First-principles data

DFT-PBEsol gives CsS3Br (R3m) (cell parameters taken from CsS3Cl) (remark: doubtful) a ⟨dNN⟩ (Br site, 3-fold coordination) of 2.892 Å.